1. interstitial H in amorphous InGaZnO4 of low density (4.75 g/cm³), 168-atom sample no. 1, Fermi level at the conduction band minimum, against ½H2: HSE06 (relaxed in HSE06) (remark: a learned potential made the glass; not checked against measurements) ΔE_f of the most stable configuration among the sites, q = +1 -0.65 eV, formation energy E_f at the most favorable site for charge -1, with the -1 state restricted to the hydride 0.14 eV